Calculated properties

When the band of the O-H stretch of OH bonded to Si (one mode per cell) at the reacting site after the step Mg-O-H* + HfCl4 → Mg-O-HfCl3* + HCl (earlier: MgCp2 binds at O-H and loses Cp as CpH, then H2O replaces the grafted group's Cp with OH, releasing CpH) on α-cristobalite SiO2(101) with 4.9 single silanols per nm² (1.6 nm² cell) is calculated with rev-vdW-DF2 (remark: not checked against measurements; the product may have lower forms), the infrared intensity (per cell, field normal to the surface) is 38 km/mol.